According to r²SCAN, ZnCdO2 [P4/mmm] has a unit-cell parameter a of 3.201 Å, a unit-cell parameter c of 4.515 Å, a density of 7.528 g/cm³, a mean nearest-neighbor separation of 2.258 Å and a minimum interatomic distance of 2.258 Å. According to HSE06@PBE, a 2D sheet of SnPtS3Se [Pm] (thickness 1 layer) (remark: doubtful) has an electron affinity χ of 4.7 eV. According to PBE0@PBE, a (110)-oriented surface of zinc-blende SiGe (5.9 Å thick hydrogen-passivated film) has an electron affinity χ of 2.6 eV. According to PBE, AgCrZrSe4 [P2/m] has a highest spin moment of any atom of 2.758 μ_B. According to PBE, the (001) surface of B20 CoSi [P213] (8.8 Å film) (remark: doubtful: it includes the strain energy of another functional's geometry) has a surface energy per unit area of 1.9 J m⁻². According to r²SCAN, a (110)-oriented surface of zinc-blende gallium bismuthide (11.2 Å slab) (remark: doubtful: the gap is so narrow that the bands may be crossed or inverted) has a theoretical bandgap of 0.1 eV. At the PBE level, TaZr3Si4 [Pm] shows a mean density of states in a window of roughly ±0.4 eV centred on E_F of 0.382 states/eV per atom. According to PBEsol, a (11-20)-oriented surface of NaMoSO [R3m] (6.1 Å slab) has an electron work function of 3.1 eV. According to vdW-DF-C09, a (100)-oriented surface of HfZrSi4 [Pmma] (5.5 Å slab) (remark: doubtful: it includes the strain energy of another functional's geometry) has a surface energy per unit area of 2.0 J m⁻². According to PBE, a (11-20)-oriented surface of LiScTe2 [R3m] (9.2 Å slab) has an electron affinity χ of 3.9 eV. According to r²SCAN, Si4GeC3 [P3m1] has a mean atomic volume of 13 A^3/atom. According to r²SCAN, La5YTa2O14 [C2/m] (remark: doubtful: the cell and its end members may not have kept one structure) has a mixing enthalpy with respect to Cmcm La3TaO7 and Cmcm Y3TaO7 of 23.60 meV/atom.